DFT results

LDA run on CrFeRh2 [Pmmm] (remark: doubtful: it includes the strain energy of another functional's geometry) finished: formation energy from the elements = 0.0 eV/atom
PBE run on Al4 Co3 Ru1 [P4/mmm] (remark: doubtful: it includes the strain energy of another functional's geometry) finished: formation energy from the elements = -0.5 eV/atom
rev-vdW-DF2 run on B3 Ga1 In2 N6 [P-6] finished: formation energy from the elements = -0.3 eV/atom
r²SCAN+rVV10 run on Bi1 Sb1 Te3 [C2/m], two-dimensional crystal, 1-layer (remark: doubtful: it includes the strain energy of another functional's geometry) finished: formation energy from the elements = -0.1 eV/atom